{"formula": "InYSe2", "sg": "Cmme", "xc": "HSE06", "density of states within about 0.4 eV of the Fermi level [states/eV per atom]": 0.104}
{"formula": "HgPbTe4Zn2", "sg": "P3m1, no. 156", "xc": "LDA", "mean electron effective mass [electron masses]": 0.40}